Crystal & Space group & Case & Theory & Remark & Result \\
\hline
wurtzite AlN alloyed with Mg and Hf at 8.33% and 8.33% of the cation sites, respectively & - & (0001) layer, +2% biaxial strain, one quasi-random Al₄₀Mg₄Hf₄N₄₈ structure, lowest polarization-inversion path found with no constraint on the path, 48 formula units & HSE06 on r2SCAN+rVV10 geometries & not checked against measurements & transition-state energy for polarization switching, relative to the initial polar state 68.7 meV per formula unit \\
the reaction Ru(acac)2(CO)2* → Ru(acac)2(CO)* + CO* on Al-terminated RuAl(100) precovered with 2.5 CH3 per nm² & - & 1.61 nm² cell, acac: acetylacetonate & rev-vdW-DF2 & - & breaking Ru-C bond distance at the TS 2.69 Å; modulus of the imaginary harmonic frequency of the transition structure on a rigid slab 141 cm⁻¹; net Bader charge on the adsorbate in the activated complex -3.43 e; zero-point energy contribution to the forward activation barrier -0.05 eV \\
wurtzite ZnO with Ga on 12.5% of the cation sites and compensating vacancies on 6.25% of the cation sites & - & stress-free, one quasi-random Zn39Ga6O48 cell & HSE & not checked against measurements & a-axis length 3.253 Å; unit-cell edge c 5.193 Å \\
second intermediate in the aqueous cleavage of the Si-O bond of Si(OH)2-O in the ring Si(OH)2O(SiH2O)4 (a cluster model of SiO2) by HF with H3PO4 & - & 3 further explicit waters, etchant at 1 mol/L, its parts already together, associative path; at this point: adduct & B3LYP-D4/C-PCM & - & r(Si–O_leaving) 1.895 Å; internuclear separation R(Si–F) of the new bond 1.681 Å; ∠(new ligand–central atom–leaving group) 175 deg \\
wurtzite zinc(II) oxide & P6₃mc & Rh_Zn center, charge 0, spin 3/2, about C3v symmetry, nucleus: O with 4 Zn at 1.97 to 1.99 Å, 3.21 Å from the atom with the most spin & HSE & - & ¹⁷O isotropic hyperfine coupling constant -1.78 MHz; A_dip(¹⁷O) (A∥ = A_iso + 2A_dip) -0.57 MHz; e²qQ/h for ¹⁷O 0.12 MHz; atomic spin population (Voronoi partitioning) 0.009 electrons; integrated s spin density inside the atomic PAW sphere 0.001 electrons; atomic p spin population ρp (PAW sphere) 0.004 electrons \\
TiTaN₂ & I4₁/amd & Au diffusion via vacancies, ordered alloy, substitutional on the N site, paired with a N vacancy & r²SCAN & - & QB(Au, TS) from Bader charge analysis -1.15 e; Au magnetic moment at the saddle point 0 Bohr magnetons; saddle-point relaxation volume 21.4 Å^3; minimum Au-Ti distance at the transition state 2.39 Å; minimum Au-N distance at the transition state 2.47 Å; minimum Au-Ta distance at the transition state 2.47 Å \\
fluorine-terminated α-phase Al₂O₃(0001), terminal F 5.1 nm⁻², bridging F 5.1 nm⁻² & - & etch step *AlF2 + HCl(g) → *AlF2-Cl + H (on 1 O) (HCl splitting its H-Cl bond), lateral cell size: 1.37 nm² & r2SCAN+rVV10 & not checked against measurements & forward barrier from the adsorbed state 0.70 eV; barrier height relative to the separated reactants 0.23 eV; reverse barrier 0.58 eV; overall energy barrier (largest rise from any state to a later one) 0.70 eV \\
adsorbed I atom on the Si-terminated NbSi₂(101̄2) surface precovered with 7.8 CH₃O/nm² & - & periodic surface cell of 1.53 square nanometres & r2SCAN+rVV10//rev-vdW-DF2 & the same calculation in rev-vdW-DF2 missed its lab check on clean surfaces; the surface itself rearranges & adsorption energy ΔE_ads (exothermic negative) -1.85 eV; adsorption energy difference from the bare surface (positive if weaker) 1.04 eV \\
amorphous In-Ga-Zn-O (In:Ga:Zn = 3:2:1) & - & O atom (bonded to 2 In and 1 Ga; 2.65 Å from the defect) at interstitial H (charge -1; as H on metal; nearest metals Ga at 1.7 Å, In at 2.1 Å, In at 2.1 Å, In at 2.9 Å and Ga at 3.2 Å) & r²SCAN & not checked against measurements; a learned potential made the glass; usually not the lowest form at this charge; without the cell's charged background, about 0.2 eV higher per unit of positive charge; with the core hole its sign may differ & ΔEB(O 1s, initial state) with respect to the pristine-film O average 0.19 eV; initial-state ΔBE(O 1s) vs. the same atom without the defect -0.08 eV \\
Ti-substituted Pca2₁ ZrO₂, 12.5% of cation sites & - & biaxially strained (-2%) (111) film, single Zr₂₈Ti₄O₆₄ SQS, coherent polarization reversal through the tetragonal structure & r²SCAN & the same calculation in r2SCAN+rVV10 missed its lab check; the tetragonal structure is distorted; real films switch at far lower fields & intrinsic switching field from the maximum slope of the energy path, forward 12.0 MV/cm; intrinsic coercive field from the maximum slope of the switching path, backward 8.5 MV/cm \\
bare W(110) surface & - & band of the C-O stretch of CO bonded to Mo (the 3rd highest in wavenumber of 3 such; one mode per cell) at the reacting site after the step Mo(CO)6 → Mo(CO)5* + CO*, slab model with a cell area of 1.1 nm² & r2SCAN+rVV10 & the product may have lower forms & mean bond distance of the stretching bonds 1.149 Å; Cartesian interatomic force constant along the bond 99.1 eV/Å² \\
erbium-doped Hf₀.₅Zr₀.₅O₂ in the polar Pca2_1 phase, Er on 6.25% of cation sites with compensating V_O on 1.56% of O sites & - & (111) epitaxial film, biaxial strain of -2%, alloy modelled by one Hf₁₅Zr₁₅Er₂O₆₃ SQS, spatially uniform switching where the spacer layers turn polar and the polar layers turn into spacers & r2SCAN+rVV10 & this method missed its lab check; real films switch at far lower fields & intrinsic switching field from the maximum slope of the energy path, forward 8.5 MV/cm; intrinsic coercive field from the maximum slope of the switching path, backward 7.6 MV/cm \\
diamond-cubic germanium & - & nearest-neighbor N_Ge–C_Ge pair, at the measured lattice, charge -2, spin 1/2, about C1 symmetry, nucleus: Ge with 3 Ge at 2.49 to 2.53 Å, with the most spin & HSE & probably depends on the cell's size & atomic spin population (Voronoi partitioning) 0.204 electrons; integrated s spin density inside the atomic PAW sphere 0.056 electrons; atomic p spin population ρp (PAW sphere) 0.079 electrons \\
splitting of surface-bound Si₂H₆ into adsorbed SiH₃SiH₂ and one hydrogen adatom on the silicon-terminated (110) face of Mo₃Si precovered with 17.0 oxygen atoms per square nanometer & - & periodic surface cell of 1.35 square nanometres & harmonic transition-state theory on RPBE//rev-vdW-DF2 & the surface itself rearranges; the layer rearranges into a lower form than its reference; it may split as it lands; the layer has a lower arrangement that the search missed; the barrier may be too high, as the path starts above the reactants' lowest state; counts from the reactant's rearranged layer; the top may be too high, as its layer is in a higher form than the reactant's; the search may have missed a lower arrangement of the layer; may include a further rebuilding of the surface; the reactant is unbound in this method, so this means little & lg(k_fwd/s⁻¹) at 200 °C -34.2; lg(k_fwd/s⁻¹) at 300 °C -26.1; lg(k_fwd/s⁻¹) at 400 °C -20.3 \\
bare monoclinic HfO2(-111) & - & O atom (bonded to C, and to Hf of the surface) of intact adsorbed acetone, coverage 0.76 per nm² & r2SCAN+rVV10 & a bond of the surface opens & d(O–C) 1.37 Å; oxygen–hafnium bond distance to the surface 1.97 Å; vertical distance above the highest heavy atom of the adsorbate-free surface 0.6 Å \\
the aqueous reaction HF + Ti(OH)3(NHTiF3) → TiF4 + Ti(OH)3(NH2) & - & undissociated molecules at 1 mol/L in pure water, no explicit solvent & r2SCAN-D4/SMD//B3LYP-D4 & checked against only a few measurements; the continuum hydrates HF too weakly & ΔG of reaction (25 °C) -114.2 kJ mol⁻¹ \\
LaF3(0001) & - & ligand transfer F* + Al(CH3)2(OCH3) → OCH3* + AlF(CH3)2, which hands OCH3 to a top La atom (originally bonded to 9 F), 1.33 nm² cell & r2SCAN+rVV10 & not checked against measurements & adsorption energy of the reactant in the initial state, negative when bound -2.30 eV \\
NiCl₂(101̄4) carrying one additional NiCl₂ formula unit & - & reaction Ni(C2H5)* + Cl* → NiCl(C2H5)(g) at the added Ni atom (originally bonded to 4 Cl), in-plane supercell area: 1.44 nm2 & r2SCAN+rVV10 & not checked against measurements; another spin state is close in energy & etch product desorption energy 1.88 eV \\
Al(N(CH3)2)3 adsorbed on Al/Ni-terminated NiAl(110) precovered with 4.3 N(CH3)2 per nm² & - & periodic surface cell of 1.64 square nanometres & optB88-vdW//rev-vdW-DF2 & the same calculation in rev-vdW-DF2 missed its lab check on clean surfaces; the search may have missed a lower arrangement of the layer; it binds differently on the clean surface & adsorption energy difference from the bare surface (positive if weaker) 1.80 eV \\
diffusion of the pair of substitutional Cl and a vacancy on Sc sites along the Σ5 (210)[001] symmetric tilt grain boundary in L12 Al3Sc & - & - & GGA-PBEsol & not checked against measurements & defect formation energy at the boundary minus that of the same defect in bulk Al₃Sc -1.57 eV \\
bond-breaking step HCHO* → HCO* + H* on oxygen-precovered molybdenum (110), 10.7 O nm⁻² & - & periodic surface cell of 1.12 square nanometres & optB88-vdW//rev-vdW-DF2 & the same calculation in rev-vdW-DF2 missed its lab check on clean surfaces' barriers; the layer rearranges into a lower form than its reference; the layer has a lower arrangement that the search missed & activation barrier for the back reaction starting from separately adsorbed products 0.96 eV \\
c-boron nitride & - & nearest-neighbor Be_B–Be_B pair, energetically preferred configuration in each charge state & HSE & the spin is unsure; not checked against measurements & (0/-1) charge transition level above the VBM at -1.5% hydrostatic volume change 0.179 eV; (0/-1) charge transition level above the VBM at +1.5% hydrostatic volume change 0.169 eV; ε(0/-1) − E_VBM at -2% (001) biaxial strain, lowest-energy orientation 0.159 eV; ε(0/-1) − E_VBM at +2% (001) biaxial strain, lowest-energy orientation 0.044 eV; Fermi level above EV at which the stable charge state changes between 0 and -1, for the lowest-energy defect orientation at -1% strain under uniaxial stress along [110] 0.159 eV; Fermi level above EV at which the stable charge state changes between 0 and -1, for the lowest-energy defect orientation at +1% strain under uniaxial stress along [110] 0.140 eV \\
clean (101̄0)-oriented GaN surface & - & C atom (bonded to H, N and C; one of 2 alike) of intact adsorbed pyridine, coverage = 1.01/nm2 & r2SCAN+rVV10 & - & d(C–H) 1.09 Å; d(C–N) 1.34 Å; d(C–C) 1.38 Å; vertical distance above the highest heavy atom of the adsorbate-free surface 2.5 Å \\
reaction Ru(Me-amd)2(CO)2* → Ru(CH3NC(CH3)NCH2)(Me-amd)(CO)2* + H* on Ru(10-15) precovered with 5.9 CH3 per nm² & - & 1.69 nm² cell, Me-amd: N,N'-dimethylacetamidinate & rev-vdW-DF2 & this method missed its lab check on clean surfaces' barriers; the layer rearranges into a higher form than its reference, and a lower one may exist; the search may have missed a lower arrangement of the layer & forward barrier Ea,fwd, referenced to the adsorbed reactant 1.10 eV; ETS relative to the gas-phase reactant -0.92 eV; transition-state destabilisation relative to the clean surface, both energies referenced to the gas (positive = less stable) 4.02 eV \\
c-silicon & - & nearest-neighbor Crᵢ–Ga_Si pair, spin state with total moment 4 μB for defect charge +1 and 5 μB for defect charge 0 & HISS & this method missed its lab check & donor level (0/+1) above Ev 0.38 eV; donor level (0/+1) below Ec 1.04 eV \\
monoclinic gallium(III) oxide & - & nearest-neighbor Cl_O–C_O pair, charge 0, spin 1/2, on the O site with 3 Ga at a mean 1.91 Å and the O site with 4 Ga at a mean 2.01 Å, about Cs symmetry, nucleus: Ga with 3 O at 1.84 to 1.88 Å and 1 C at 1.91 Å, 1.91 Å from the atom with the most spin & DD-PBE0 on HSE06 geometries & this charge is never the stable one & CQ(⁶⁹Ga) -48.7 MHz; atomic spin population (Voronoi partitioning) 0.007 electrons \\
(0001)-oriented β-Si₃N₄ covered by NH₂ and NH species at respective areal densities of 6.0 and 6.0 per nm² & - & etch step (*N)GeF3 + HF(g) → *NH + GeF4(g) (HF breaking the last Ge-N back bond; once the site has reacted with 2 HF; Ge in place of the reacting Si atom; the site also has a dative bond to *NH; the site also has a dative bond to *NH2), lateral cell size: 1.50 nm² & transition-state theory on HSE06-D3(BJ)//r2SCAN+rVV10 with a ωB97M-V cluster correction & r2SCAN+rVV10 missed its lab check on barriers; a higher saddle may lie on the way; other bonds change too; the reference surface relaxed to a lower form & decadic logarithm of the barrier-crossing frequency per vacant site in s⁻¹ from the gas at 1 Torr and 25 °C -13.2; decadic logarithm of the barrier-crossing frequency per vacant site in s⁻¹ from the gas at 1 Torr and 250 °C -6.0; decadic logarithm of the barrier-crossing frequency per vacant site in s⁻¹ from the gas at 1 Torr and 600 °C -2.0; log₁₀ of the surface reaction rate constant k (s⁻¹) from the adsorbed state at 25 °C -12.7; log₁₀ of the surface reaction rate constant k (s⁻¹) from the adsorbed state at 250 °C -1.3; log₁₀ of the surface reaction rate constant k (s⁻¹) from the adsorbed state at 600 °C 4.9 \\
germanium monotelluride & R3m & polar rhombohedral phase, uniaxial tensile stress along [21̄1̄0], lateral stresses relaxed & r²SCAN & - & true axial stress σt under 1% tensile strain 0.68 GPa; true axial stress σt under 2.5% tensile strain 1.66 GPa \\
gallium zinc oxide (amorphous, 5 Ga per 1 Zn) & - & O atom (bonded to 3 Ga at 1.85 to 1.89 Å), defect-free, melt-quenched sample 5 & r2SCAN with semicore states & such values missed their lab check; a learned potential made the glass & ¹⁷O quadrupolar coupling constant C_Q 5.56 MHz \\
Si on C's site near the interface of nitrided SiO2 on the polar faces of 4H-SiC & - & 5.8 Å into the 4H-SiC from interface 2, the C face, (000-1), of 4H-SiC against nitrided SiO2, at a site bonded to 4 Si & r²SCAN & one site in one model; the same calculation in HSE06 missed its lab check & ε(+1/0) − E_VBM, 4H-SiC 0.11 eV \\
an adatom of Sb on free-standing monolayer GaSe & - & - & r2SCAN+rVV10 & the same atoms are lower as another defect; such values missed their lab check & acceptor level (−1/0) above Ev 2.53 eV; acceptor level (−1/0) below Ec 0.06 eV; absolute (0/-1) transition level (vacuum level = 0) -3.55 eV \\
an As vacancy near the interface of pseudomorphic Al0.25Ga0.75As on GaAs(001) & - & 5.0 Å into the Al0.25Ga0.75As from interface 1, at a site bonded to 1 Al + 3 Ga & HSE & one site in one model; a metastable level; the defect moves or rebonds away from this site; includes a wider rearrangement of the stack; not converged with the cell's size; this method missed its lab check; includes rebonding & Franck–Condon (vertical) charge transition level, -2 → -3, above the GaAs valence band edge 1.46 eV; relaxation energy after the vertical transition from charge -2 to -3 0.50 eV; Franck–Condon (vertical) charge transition level, -3 → -2, above the GaAs valence band edge 0.59 eV; relaxation energy after the vertical transition from charge -3 to -2 0.37 eV; mass-weighted atomic displacement on charge capture or emission, ΔQ (-2/-3) 40.9 amu^½ Å \\